First-principles data

*HCHO → *CH2 + *O on t-WSi2(112) (tetragonal phase, Si-terminated) was studied in rev-vdW-DF2 (remark: not checked against measurements; the surface itself rearranges), where its reaction energy with each species adsorbed separately equals -0.87 eV.
wurtzite Al0.67Sc0.33N with B on 16.7% of the cation sites ((0001) film at -1% biaxial strain, one quasi-random Al24Sc16B8N48 cell, uniform polarization reversal through the layered hexagonal structure) was studied in r²SCAN+rVV10 (remark: this method missed its lab check; real films switch at far lower fields), where its theoretical intrinsic coercivity from the steepest slope of the polarization-reversal path, forward equals 37.8 MV/cm and its Ec,int from the path's maximum slope, backward direction equals 23.7 MV/cm.
Within RPA@PBEsol//r²SCAN+rVV10, NH2 adsorbed on Ru(0001)-(2×2)-O with 0.25 ML O in hcp hollows (coverage 0.99 × 10¹⁴ cm⁻², molecular state) (remark: not checked against measurements) is found to have an adsorption energy (negative if bound) of -2.83 eV.
A surface Al atom (bonded to 3 O, and to 2 F of the adsorbate; 0.9 Å below the adsorbate-free surface's top heavy atom) beside reacted XeF2 (split into Xe (with no bond to the surface) and 2 × F (on Al)) on a-Al2O3 (7.2 OH/nm²) (adsorption density 0.90 nm⁻²) was studied in r²SCAN+rVV10 (remark: one small patch, and a learned potential made the glass; the surface is metastable, as it has a lower form; other products may be lower), where its smallest bonded Al–O distance equals 1.84 Å, its d_max(Al–O) equals 2.00 Å, its shortest Al(surface)–F(adsorbate) bond length equals 1.68 Å and its d_max(Al–F_ads) equals 1.78 Å.